Simulation summary

formula & symmetry & method & result \\
\hline
La8Au2Ga intermetallic & C2/m & r2SCAN meta-GGA & per-atom electron population of the occupied La(5d) states 2.3; mean energy of the filled lanthanum 5d states measured from the Fermi level -1.27 eV; per-atom electron population of the occupied La(4f) states 0.1; mean energy of the filled lanthanum 4f states measured from the Fermi level -1.02 eV; per-atom electron population of the occupied Au(5d) states 9.4; mean energy of the filled gold 5d states measured from the Fermi level -4.93 eV \\
Ba8Sb5H & I-4 & r2SCAN+rVV10 & per-atom electron population of the occupied Ba(5p) states 6.0; Ba 5p-band center vs. VBM (occupied states) -13.49 eV; per-atom electron population of the occupied Sb(5s) states 1.8; Sb 5s-band center vs. VBM (occupied states) -7.70 eV; per-atom electron population of the occupied Sb(5p) states 5.0; Sb 5p-band center vs. VBM (occupied states) -0.90 eV \\
calcium palladium platinum silicide Ca2Pd3PtSi4 & P-4m2 & r2SCAN meta-GGA & per-atom electron population of the occupied Pd(4d) states 9.3; mean energy of the filled palladium 4d states measured from the Fermi level -4.21 eV; per-atom electron population of the occupied Pt(5d) states 9.0; mean energy of the filled platinum 5d states measured from the Fermi level -4.28 eV; per-atom electron population of the occupied Si(3p) states 3.1; mean energy of the filled silicon 3p states measured from the Fermi level -3.60 eV \\
cesium strontium plutonium oxide Cs2SrPuO4 & P2/m & r2SCAN+U & per-atom electron population of the occupied O(2p) states 5.0; O 2p-band center vs. VBM (occupied states) -2.08 eV \\
sodium cadmium molybdenum fluoride NaCd2MoF8 & Cmmm & r2SCAN+U & per-atom electron population of the occupied Cd(4d) states 9.9; Cd 4d-band center vs. VBM (occupied states) -6.74 eV; per-atom electron population of the occupied Mo(4d) states 3.8; Mo 4d-band center vs. VBM (occupied states) -2.24 eV; per-atom electron population of the occupied F(2p) states 5.7; F 2p-band center vs. VBM (occupied states) -3.93 eV \\
GaTi4GeN2 & P-6m2 & r2SCAN meta-GGA & per-atom electron population of the occupied Ti(3d) states 2.8; mean energy of the filled titanium 3d states measured from the Fermi level -2.78 eV; per-atom electron population of the occupied Ga(4s) states 1.2; mean energy of the filled gallium 4s states measured from the Fermi level -6.36 eV; per-atom electron population of the occupied Ga(4p) states 2.3; mean energy of the filled gallium 4p states measured from the Fermi level -3.00 eV \\
MnNbS4 & P2/m & r2SCAN+rVV10 & per-atom electron population of the occupied Mn(3d) states 5.3; mean energy of the filled manganese 3d states measured from the Fermi level -3.74 eV; per-atom electron population of the occupied Nb(4d) states 3.8; per-atom electron population of the occupied S(3p) states 4.5; mean energy of the filled sulfur 3p states measured from the Fermi level -3.44 eV \\
lanthanum palladium zinc arsenide La2Pd3ZnAs4 & P-4m2 & r2SCAN meta-GGA & per-atom electron population of the occupied La(5d) states 2.1; mean energy of the filled lanthanum 5d states measured from the Fermi level -3.10 eV; per-atom electron population of the occupied La(4f) states 0.2; mean energy of the filled lanthanum 4f states measured from the Fermi level -1.90 eV; per-atom electron population of the occupied Pd(4d) states 9.2; mean energy of the filled palladium 4d states measured from the Fermi level -3.76 eV \\
Sc2FeCoGa4 intermetallic & Pm & r2SCAN meta-GGA & per-atom electron population of the occupied Ga(4s) states 1.1; mean energy of the filled gallium 4s states measured from the Fermi level -6.79 eV; per-atom electron population of the occupied Ga(4p) states 2.5; mean energy of the filled gallium 4p states measured from the Fermi level -3.11 eV \\
Au2ZnGa2 intermetallic & P-3m1 & r2SCAN meta-GGA & per-atom electron population of the occupied Au(5d) states 9.6; mean energy of the filled gold 5d states measured from the Fermi level -5.84 eV; per-atom electron population of the occupied Zn(3d) states 10; mean energy of the filled zinc 3d states measured from the Fermi level -8.12 eV; per-atom electron population of the occupied Ga(4s) states 1.3; mean energy of the filled gallium 4s states measured from the Fermi level -6.90 eV \\
rubidium lanthanum plutonium sulfide Rb3LaPu2S6 & C2/m & r2SCAN+rVV10 & per-atom electron population of the occupied Pu(5f) states 5.3; Pu 5f-band center vs. VBM (occupied states) -0.68 eV; per-atom electron population of the occupied S(3p) states 4.8; S 3p-band center vs. VBM (occupied states) -2.68 eV \\
double perovskite RuGdSr2O6 & - & r2SCAN meta-GGA & per-atom electron population of the occupied O(2p) states 5.0; O 2p-band center vs. VBM (occupied states) -2.51 eV \\
K2EuWO8P & Ibca & r2SCAN meta-GGA & per-atom electron population of the occupied W(5d) states 3.2; W 5d-band center vs. VBM (occupied states) -3.75 eV; per-atom electron population of the occupied P(3p) states 1.0; P 3p-band center vs. VBM (occupied states) -4.88 eV; per-atom electron population of the occupied O(2p) states 4.9; O 2p-band center vs. VBM (occupied states) -2.35 eV \\
BaYGa2 intermetallic & P4/mmm & r2SCAN meta-GGA & per-atom electron population of the occupied Ba(5p) states 5.9; mean energy of the filled barium 5p states measured from the Fermi level -14.14 eV; per-atom electron population of the occupied Y(4d) states 2.1; mean energy of the filled yttrium 4d states measured from the Fermi level -2.21 eV; per-atom electron population of the occupied Ga(4s) states 1.4; mean energy of the filled gallium 4s states measured from the Fermi level -5.93 eV \\
GaV4C2Sb & P-6m2 & r2SCAN meta-GGA & per-atom electron population of the occupied V(3d) states 3.9; mean energy of the filled vanadium 3d states measured from the Fermi level -2.53 eV; per-atom electron population of the occupied Ga(4s) states 1.2; mean energy of the filled gallium 4s states measured from the Fermi level -6.34 eV; per-atom electron population of the occupied Ga(4p) states 2.3; mean energy of the filled gallium 4p states measured from the Fermi level -3.06 eV \\
Cu2KIBr2 & P2_1/m & r2SCAN+rVV10 & per-atom electron population of the occupied K(3p) states 6.0; K 3p-band center vs. VBM (occupied states) -13.52 eV; per-atom electron population of the occupied Cu(3d) states 9.8; Cu 3d-band center vs. VBM (occupied states) -1.32 eV; per-atom electron population of the occupied I(5p) states 5.4; I 5p-band center vs. VBM (occupied states) -3.32 eV \\
rubidium thallium magnesium chloride RbTlMgCl4 & P2_1/m & r2SCAN+rVV10 & per-atom electron population of the occupied Rb(4p) states 6.0; Rb 4p-band center vs. VBM (occupied states) -8.88 eV; per-atom electron population of the occupied Tl(6s) states 1.9; Tl 6s-band center vs. VBM (occupied states) -2.88 eV; per-atom electron population of the occupied Tl(6p) states 0.8; per-atom electron population of the occupied Cl(3p) states 5.7 \\
Ta4NbRu3 intermetallic & P4/mmm & r2SCAN meta-GGA & per-atom electron population of the occupied Ta(5d) states 3.8; mean energy of the filled tantalum 5d states measured from the Fermi level -3.26 eV; per-atom electron population of the occupied Nb(4d) states 4.6; mean energy of the filled niobium 4d states measured from the Fermi level -2.40 eV; per-atom electron population of the occupied Ru(4d) states 7.3; mean energy of the filled ruthenium 4d states measured from the Fermi level -3.59 eV \\
Hf2ZrCu6 intermetallic & P6/mmm & r2SCAN meta-GGA & per-atom electron population of the occupied Hf(5d) states 3.4; mean energy of the filled hafnium 5d states measured from the Fermi level -2.44 eV; per-atom electron population of the occupied Zr(4d) states 3.4; mean energy of the filled zirconium 4d states measured from the Fermi level -2.19 eV; per-atom electron population of the occupied Cu(3d) states 9.7; mean energy of the filled copper 3d states measured from the Fermi level -3.37 eV \\
barium titanium arsenide Ba2TiAs2 & Ibam & r2SCAN+rVV10 & per-atom electron population of the occupied Ba(5p) states 6.0; mean energy of the filled barium 5p states measured from the Fermi level -14.51 eV; per-atom electron population of the occupied Ti(3d) states 3.0; mean energy of the filled titanium 3d states measured from the Fermi level -2.02 eV; per-atom electron population of the occupied As(4s) states 1.7; mean energy of the filled arsenic 4s states measured from the Fermi level -10.95 eV \\
ScHfZrCu intermetallic & P4mm & r2SCAN meta-GGA & per-atom electron population of the occupied Cu(3d) states 9.6; mean energy of the filled copper 3d states measured from the Fermi level -3.52 eV \\
La3Mg2Pt3In intermetallic & Amm2 & r2SCAN meta-GGA & per-atom electron population of the occupied In(5s) states 1.3; mean energy of the filled indium 5s states measured from the Fermi level -5.69 eV; per-atom electron population of the occupied In(5p) states 2.2; mean energy of the filled indium 5p states measured from the Fermi level -2.46 eV \\
Gd4Zr3O12 & P1 & r2SCAN meta-GGA & per-atom electron population of the occupied Gd(5d) states 1.2; Gd 5d-band center vs. VBM (occupied states) -2.45 eV; per-atom electron population of the occupied Gd(4f) states 7.1; Gd 4f-band center vs. VBM (occupied states) -1.90 eV; per-atom electron population of the occupied Zr(4d) states 1.7; Zr 4d-band center vs. VBM (occupied states) -2.91 eV \\
WMnYNaO6 & P2_1 & r2SCAN+U & per-atom electron population of the occupied Y(4d) states 1.1; Y 4d-band center vs. VBM (occupied states) -3.98 eV; per-atom electron population of the occupied Mn(3d) states 5.1; Mn 3d-band center vs. VBM (occupied states) -2.31 eV; per-atom electron population of the occupied W(5d) states 3.0; W 5d-band center vs. VBM (occupied states) -5.50 eV \\